1T-HfTe2 [P-3m1], tantalum atom occupying a hafnium lattice site (Ta_Hf), site fraction 1/9; r2SCAN+rVV10 (remark: doubtful: it includes the strain energy of another functional's geometry); ΔE_sub 2.06 eV
Hf1 O4 V1 [C2/m], aluminum atom occupying a vanadium lattice site (Al_V), site fraction 1/6; r2SCAN meta-GGA; theoretical E_gap (HOMO-LUMO) 0.504 eV
ordered Hf0.75Ti0.25S1.5Se0.5 [Cm], two-dimensional structure, 1 layer thick; SCAN+rVV10; EA 5.47 eV
Ag2 Ca1 Ga1 S4 [I-42m], tellurium atom occupying a sulfur lattice site (Te_S), site fraction 1/16; MACE-MPA-0 (machine-learned potential); ΔE_sub 0.51 eV
stannite Cu2ZnGeS4, lead atom occupying a copper lattice site (Pb_Cu), site fraction 1/8; r2SCAN meta-GGA; unit-cell parameter a 5.367 angstrom; lattice constant c 10.90 angstrom; mean distance between the dopant and its 4 nearest neighbours 2.734 angstrom; relative change in volume per atom 6.008 %
Ba1 Sr2 Zn1, film with its surfaces parallel to the (110) planes, ~8 Å thick, indexed on the ordered crystal's axes; optB88-vdW; N(E) within ~0.2 eV of EF 0.991 states/eV per atom
Sb2 Sr1 [P21/m], zirconium atom occupying a strontium lattice site (Zr_Sr), site fraction 1/8; WC; N(E) within ~0.4 eV of EF 0.354 states/eV per atom
Mg3IrZn8 [Cm], neutral Zn vacancy (site 3 of 4), 36-atom cell; r2SCAN meta-GGA (remark: doubtful: the result may have an error that comes from the set-up or the analysis); avg. 1NN radial relaxation around the defect (+ outward, − inward) -0.186 angstrom; max. displacement of host atoms 2.163 angstrom